DFT results

Crystal	Space group	System	Method	Remark	Relative energy E_rel (reference: P3m1 ordering) [meV per atom]
VTi3C2P2	P-3m1, No. 164	-	TM	doubtful: it includes the strain energy of another functional's geometry	-0.236
Mg4BC	P-3m1, No. 164	ordering with P-3m1 symmetry, 100% of pairs unlike	r2SCAN+D3(BJ)	doubtful: it includes the strain energy of another functional's geometry	-0.055
Nb3TiSi2Sn2	P-6m2, No. 187	-	optB88-vdW	doubtful: it includes the strain energy of another functional's geometry	0.076
WSSe	P-6m2	P-6m2 order with 7% unlike pairs	GFN1-xTB (tight binding)	doubtful: it relaxed to a cell whose proportions differ from the given one's by over 8%	1.529
NbHf3C2Si2	P-3m1, No. 164	ordering with P-3m1 symmetry, 17% of pairs unlike	WC	doubtful: it includes the strain energy of another functional's geometry	0.435
CdHgMg2Se4	P31m, No. 157	-	PBE0	doubtful: it includes the strain energy of another functional's geometry	0.229
HfNbMo2N4	P-3m1	P-3m1 order with 33% unlike pairs	AM05	doubtful: it includes the strain energy of another functional's geometry	-0.671
Th2NAsO	Cm	-	HSE06	-	0.253